Computed values

When the ligand transfer F* + HCl → Cl* + HF, which hands Cl to a top Pb atom (originally bonded to 7 F) on PbF2 (β polymorph), (111) surface (surface unit cell of 1.35 nm²) is calculated with rev-vdW-DF2//r²SCAN+rVV10 (remark: r2SCAN+rVV10 missed its lab check on barriers; a higher saddle may lie on the way; no saddle was found; other bonds change too), the Ea,overall (largest rise from any state to a later one, incl. desorption) is 0.65 eV. When an In atom (bonded to 6 O at 2.16 to 2.51 Å) in non-crystalline In-Zn oxide of metal composition In:Zn = 1:2 (pristine, quenched model 3) is calculated with LAK on r²SCAN geometries (remark: such values missed their lab check, which had only other elements; a learned potential made the glass), the ¹¹⁵In NQCC (C_Q) is 166 MHz. When the band of the C-H stretch of CH bonded to two C, Ir and Pt (2 modes per cell) at the reacting site after the step Pt(MeCp)Me3 → C9H15Pt* + H* (Pt(MeCp)Me3 dissociates at a C-H bond of the ring's methyl) on pristine Ir(111) slab (1.0 nm² supercell) is calculated with r²SCAN+rVV10 (remark: such values missed their lab check in r2SCAN+rVV10; the product may have lower forms), the harmonic band position averaged over modes with intensities as weights is 3156 1/cm, the anharmonicity-corrected wavenumber (Morse model) is 3027 1/cm and the ν̃_harm with H replaced by ²H is 2330 1/cm. We ran r²SCAN+rVV10//rev-vdW-DF2 on SiH2I2 adsorbed on Si-terminated IrSi(011) (axes b < a < c) precovered with 8.9 Cl per nm² (1.57 nm² cell) (remark: the same calculation in rev-vdW-DF2 missed its lab check on clean surfaces; it may split as it lands) and found that its E_ads (negative if bound) is -0.43 eV. When an O atom (bonded to 3 Ga; 3.80 Å from the defect) at an O vacancy (charge +2; the missing O was bonded to 3 Ga; nearest metals Ga at 2.0 Å, Ga at 2.2 Å, Ga at 2.6 Å, Ga at 3.1 Å and Ga at 3.4 Å) in amorphous Ga2O3 is calculated with HSE06 on r²SCAN geometries (remark: such values missed their lab check; a learned potential made the glass), the electric quadrupole coupling constant C_Q of the O-17 nucleus is 6.02 MHz. When the band of the bend of OH bonded to Ge (the higher in wavenumber of 2 such; one mode per cell) at the reacting site after the step Ge-O-H* + HfCl4 → Ge-O-HfCl3* + HCl (earlier: GeCl4 binds at O-H and loses Cl as HCl, then H2O replaces the grafted group's Cl with OH, releasing HCl (three times)) on alpha-cristobalite SiO2 (101) surface carrying 4.9 × 10¹⁴ single silanols/cm² (1.6 nm² supercell) is calculated with rev-vdW-DF2 (remark: such values missed their lab check in r2SCAN+rVV10; the product may have lower forms), the harmonic frequency is 1254 1/cm. We ran r²SCAN+rVV10 on rev-vdW-DF2 geometries on an ordered monolayer of the sulfonic acid C18H38O3S (R-SO3H → RSO3* + H*, R = octadecyl, H* on a surface anion) on bare wurtzite ZnO(10-10) (coverage 3.98 molecules nm⁻², 2 per surface cell) (remark: not checked against measurements) and found that its grafting energy per molecule from the vapour onto the ungrafted surface (favourable when negative) is -4.23 eV. When a Zn atom (neighbours O at 1.94, 1.96, 1.96 and 1.96 Å; nearest metal Ga at 3.11 Å; 3.59 Å from the defect) at an O vacancy (charge +2; the missing O was bonded to 2 Ga and 1 Zn; nearest metals Ga at 2.0 Å, Ga at 2.1 Å, Zn at 2.1 Å, Ga at 2.2 Å and Ga at 3.2 Å) in non-crystalline Ga-Zn oxide of metal composition Ga:Zn = 1:1 is calculated with HSE06 ΔSCF on r²SCAN geometries (remark: not checked against measurements; a learned potential made the glass; includes a lasting rearrangement of the glass; without the cell's charged background, about 0.2 eV higher per unit of positive charge), the Zn 2p core-level binding energy shift relative to the Zn average in the defect-free film is -0.62 eV. When an O atom (bonded to 1 In, 1 Ga and 1 Zn at 1.88 to 2.07 Å) in non-crystalline In–Ga–Zn oxide with [In]:[Ga]:[Zn] = 1:2:1 (pristine, quenched model 7) is calculated with LAK on r²SCAN geometries (remark: such values missed their lab check; a learned potential made the glass), the electric quadrupole coupling constant C_Q of the O-17 nucleus is 5.48 MHz. When an O atom (bonded to 4 In; 3.53 Å from the defect) at interstitial H (charge +1; as a hydroxyl; nearest metals In at 2.8 Å, Zn at 2.8 Å, In at 2.9 Å, Ga at 3.4 Å and In at 3.7 Å) in amorphous In-Ga-Zn oxide (In:Ga:Zn = 10:1:1) is calculated with DFT-r2SCAN (remark: such values missed their lab check; a learned potential made the glass; includes a lasting rearrangement of the glass), the electric quadrupole coupling constant C_Q of the O-17 nucleus is 2.52 MHz and the η (EFG) is 0.16. When the reaction ScCl3(g) + 7 SiHCl3(g) → ScSi(s) + 6 SiCl4(g) + 7/2 H2(g) is calculated with rev-vdW-DF2 (remark: this method missed its lab check, putting depositions too far uphill), the ΔEel for the reaction is 0.38 eV, the Gibbs reaction energy at 200 °C, all gases at 1 bar each is 0.30 eV, the Gibbs reaction energy at 300 °C, all gases at 1 bar each is 0.30 eV and the Gibbs reaction energy at 400 °C, all gases at 1 bar each is 0.30 eV. We ran DFT-HSE06 on Ca on Ga's site next to S on N's site in wurtzite GaN [P63mc] (charge +1, spin 1/2, about Cs symmetry, nucleus: N with 4 Ga at 1.92 to 1.96 Å, 2.86 Å from the atom with the most spin, mean of 2 alike) and found that its ¹⁴N A-tensor eigenvalue of smallest magnitude is 0.88 MHz, its principal component of A(¹⁴N) with the second-largest magnitude is 0.90 MHz, its principal ¹⁴N hyperfine coupling constant of largest magnitude is 11.0 MHz and its part of the ¹⁴N hyperfine constant a_iso due to core-electron spin polarization is -3.30 MHz. We ran rev-vdW-DF2 with spin-orbit coupling on AlSe/HfSe2 bilayer with AlSe in the GaSe structure on top, antiparallel, AbC BaaB stacking (site letters run upward, cations lowercase and anions uppercase, layers constrained to equal in-plane lattice constants) (remark: not checked against measurements) and found that its Ev(Γ) vs. top-surface vacuum level is -5.503 eV, its layer 1 contribution to the VBM (layers counted from the bottom) is 100 %, its layer 2 contribution to the VBM (layers counted from the bottom) is 0.00 %, its conduction band edge at M with respect to the vacuum level above the slab is -5.168 eV, its contribution of layer 1 from the bottom to the conduction band minimum is 100 % and its contribution of layer 2 from the bottom to the conduction band minimum is 0.00 %. When a parallel bilayer of WSi2N4 sliding from AbBcBbA BcCaCcB to AbBcBbA CaAbAaC stacking (+4% in-plane biaxial strain, sites labeled bottom to top, uppercase for anions and lowercase for cations) is calculated with rev-vdW-DF2 (remark: not checked against measurements; this method probably binds layers somewhat too strongly), the energy per unit area required to separate the layers is 23.72 meV/Å^2, the activation energy for interlayer sliding is 16.21 meV per unit cell and the lateral sliding barrier divided by the in-plane cell area is 2.045 meV/Å^2. When aqueous Si-N scission with H2PO4⁻ as the etching species (Si(CH3)(NH2)2-NHSiH3 cluster for SiCN) (associative attack at 1 molar etchant, with 3 more water molecules included explicitly) is calculated with PBE0-D3(BJ)/SMD//B3LYP-D4 (remark: this method missed its lab check), the Gibbs free energy change from the separated reactants to the product complex at 25 °C is -59.8 kJ mol⁻¹. When an O vacancy with added Cl near the interface of HfO2/SiO2 on Si(001) (0.1 Å into the amorphous SiO2 from interface 1, the upper (001) face of Si against SiO2) is calculated with DFT-r2SCAN (remark: one site in one model; the passivant doesn't stay bonded at the defect; its depth differs with its charge; not checked against measurements), the binding energy referenced to a single Cl atom in vacuum (p-type limit with EF at the Si VBM, positive for exothermic binding) is 3.83 eV, the energy gained on binding a free chlorine atom when the Fermi level lies at silicon mid-gap is 4.21 eV and the energy required to remove Cl as a free atom with EF at the bottom of the Si conduction band is 4.59 eV. When the etch step (*Ge)2(*GeI)GeI + H2O(g) → (*Ge)2GeI(OH) + *GeHI (H2O breaking the Ge-Ge dimer bond) on mono-I-terminated Ge(100)-(2×1) (one I bonded to each dimer atom) (surface unit cell of 1.28 nm²) is calculated with r²SCAN+rVV10 (remark: not checked against measurements), the adsorption energy before reaction (negative if bound) is -0.21 eV and the E(product) − E(separated reactants) is 1.09 eV. When interstitial O near the interface of amorphous HfO2 on monolayer WSe2 (0.2 Å into the monolayer WSe2 from interface 1, bonded to 1 Hf + 1 Se at charge 0, bonded to 3 Hf at charge -2) is calculated with HISS (remark: one site in one model; the defect moves or rebonds away from this site; its depth differs with its charge; the same calculation in HSE06 missed its lab check), the (0/-2) charge transition level above the VBM of monolayer WSe2 is 0.00 eV. When Ga on Ti's site next to Ga on Ti's site in rutile TiO2 [P42/mnm] (charge -1, spin 1/2, about C2 symmetry, nucleus: Ti with 6 O at 1.82 to 2.16 Å, 2.16 Å from the atom with the most spin) is calculated with r²SCAN on HSE06 geometries (remark: this charge is never the stable one; in a test radical the isotropic part was over 25% off the all-electron value), the isotropic HFCC of titanium-47 is 3.44 MHz and the ⁴⁷Ti anisotropic hyperfine coupling b (A∥ = a + 2b) is -0.20 MHz. We ran DFT-r2SCAN on W_Mg-doped MgZnO2 (Pmc2_1, 3.12% of Mg sites, 6.6×10^20 cm^-3) (chemically ordered alloy, supercell of neutral dopants, lattice constants from undoped r2SCAN, m dopant site, SOC not included) (remark: not checked against measurements; another form is close in energy, and other methods may prefer it) and found that its percentage contribution of tungsten to the conduction band minimum (CBM) is 15 % and its minority-spin CBM minus majority-spin CBM is -0.409 eV. We ran DFT-HSE06 on V_O with added F near the a-La2O3/a-SiO2 interface (z = 0.5 Å into amorphous La2O3, with z = 0 at interface 1) (remark: one site in one model) and found that its integrated spin density in charge state 0 is 1 μB, its d(F–La), shortest bond of the F atom, q = 0 is 2.393 Å, its q_IAO(F), charge state 0 is -0.49 e and its largest atomic Hirshfeld spin population, on Si, charge state 0 is 0.54 μB. When HCHO* → CH2* + O* on Ru(0001) at a DMPD precoverage of 1.3 nm⁻² (1.59 nm² cell, dmpd: 2,4-dimethylpentadienyl) is calculated with RPBE//rev-vdW-DF2 (remark: the clean surface's cell may differ in width), the ETS(covered) − ETS(clean), both relative to the gas phase is 0.21 eV. When thermal ALD of Rh on Rh(211) from Rh(EtCp)(cod), then H2 (doses: 10 Pa for 2 s then 100 Pa for 10 s, with 5 s purges, cod: 1,5-cyclooctadiene) is calculated with a mean-field microkinetic model on rev-vdW-DF2 (worse than guessing on published processes) (remark: this model missed its lab check; every site acts as a step edge in the model; the precursor already loosens a ligand as it lands; the model has no sink for the precursor's carbon, so any that stays limits growth; no sign that the precursor is stable; rests on which adsorbates are assumed to crowd each other; the precursor may go on decomposing, so the real window may end far lower; the film may be impure), the T_max of the ALD window (temperature scan from 50 to 400 °C) is 400 °C. We ran DFT-HSE06 on O on N's site next to a vacancy of B in h-BN [P63/mmc] (at the measured lattice, charge -1, spin 1/2, about C2v symmetry, nucleus: B with 3 N at 1.40 to 1.49 Å, 1.4 Å from the atom with the most spin, mean of 2 alike) (remark: in a test radical the isotropic part was over 25% off the all-electron value) and found that its isotropic ¹¹B hyperfine coupling constant is 9.22 MHz and its b(¹¹B) (A∥ = a + 2b) is 5.24 MHz.